Computed values

Formula & Space group & System & Functional & Remark & Result \\
\hline
α-quartz SiO2 & P3221 & vacancy of O next to interstitial H, charge 0, spin 1/2, about C1 symmetry, nucleus: O with 2 Si at 1.62 to 1.63 Å, 1.63 Å from the atom with the most spin & HSE & this charge is never the stable one & isotropic ¹⁷O hyperfine coupling a -53.8 MHz; axial ¹⁷O hyperfine coupling b (A∥ = a + 2b) -11.4 MHz; quadrupole coupling eQVzz/h of ¹⁷O -4.77 MHz; field-gradient asymmetry η 0.46; net spin on the atom (in its Voronoi cell) 0.069 electrons; net s spin on the atom (in its PAW sphere) 0.006 electrons \\
monoclinic HfO2 & P2_1/c & Ni dopant on a Hf site (Ni_Hf), charge -1, spin 1/2, about C1 symmetry, nucleus: O with 3 Hf at 2.13 to 2.30 Å and 1 Ni at 2.22 Å, 2.22 Å from the atom with the most spin & PBEsol on HSE06 geometries & the ground state is unsure & isotropic ¹⁷O hyperfine coupling a -9.88 MHz; axial ¹⁷O hyperfine coupling b (A∥ = a + 2b) 1.14 MHz; quadrupole coupling eQVzz/h of ¹⁷O -2.69 MHz; net spin on the atom (in its Voronoi cell) 0.006 electrons \\